DFT results

According to PBEsol, a P substitutional on As (6-fold site) in PtLa₂As₂ (P6₃/mmc) (1/12 substitution) has a density of states within about 0.4 eV of the Fermi level of 0.255 states/eV per atom.
According to AM05, an In substitutional on Al in AlZn₃ (I4/mmm) (1/8 substitution) has a density of states within about 0.4 eV of the Fermi level of 0.319 states/eV per atom.